DFT results

Crystal & System & Method & Remark & Highest occupied level with respect to that of the wurtzite film, using the anions for alignment [eV] & Lowest unoccupied level with respect to that of the wurtzite film, using the anions for alignment [eV] \\
\hline
scandium-doped GaN, hexagonal BN-like polymorph with planarity enforced, 33.3% cation-site doping & lattice-matched in plane to wurtzite (0001), biaxially strained by -3%, one SQS supercell (Ga$_{32}$Sc$_{16}$N$_{48}$) & HSE06 on r2SCAN+rVV10 geometries & not checked against measurements & 0.64 & -0.57 \\
boron-doped AlN, hexagonal BN-like polymorph with planarity enforced, 4.17% cation-site doping & lattice-matched in plane to wurtzite (0001), biaxially strained by -2%, one SQS supercell (Al$_{46}$B$_2$N$_{48}$) & HSE06 on r2SCAN+rVV10 geometries & not checked against measurements & 1.29 & 0.32 \\
gadolinium-doped GaN, hexagonal BN-like polymorph with planarity enforced, 8.33% cation-site doping & lattice-matched in plane to wurtzite (0001), biaxially strained by +3%, one SQS supercell (Ga$_{44}$Gd$_4$N$_{48}$) & HSE06 on r2SCAN+rVV10 geometries & not checked against measurements; 4f levels left out & 0.39 & 0.27 \\
gallium-doped Al$_{0.67}$Sc$_{0.33}$N, hexagonal BN-like polymorph with planarity enforced, 16.7% cation-site doping & lattice-matched in plane to wurtzite (0001), biaxially strained by +1%, one SQS supercell (Al$_{24}$Sc$_{16}$Ga$_8$N$_{48}$) & HSE06 on r2SCAN+rVV10 geometries & not checked against measurements & 1.18 & -0.44 \\